Simulation summary

r2SCAN+rVV10 gives a Si dangling bond (backed by two Si and one O) near the interface of HfO2 on Si(001) (0.6 Å into the Si from interface 2, the lower (001) face of Si against HfO2, total charge 0, reaction: Si-H + HF → Si-F + H2) (remark: one path at one site in one model; not checked against measurements) a relative energy of the initial configuration (zero: neutral passivated defect alone + gaseous HF) of -0.28 eV, an energy of the activated complex (ref. charge-neutral passivated site alone and free HF) of 0.86 eV, an E_final − [E(isolated neutral passivated site) + E(HF, gas)] of -1.53 eV and a total-energy change from separated reactants to separated products of -1.43 eV.

RPBE predicts that a Si dangling bond (backed by three Si, a centre of the Pb family) near the interface of SiO2/Si(001) (model 3) (0.9 Å into the Si from interface 1, total charge 0, reaction: Si-H + HF → Si-F + H2) (remark: one path at one site in one model; not checked against measurements) has a relative energy of the initial configuration (zero: neutral passivated defect alone + gaseous HF) of 0.15 eV, an energy of the activated complex (ref. charge-neutral passivated site alone and free HF) of 1.56 eV and a total-energy change from separated reactants to separated products of -0.76 eV.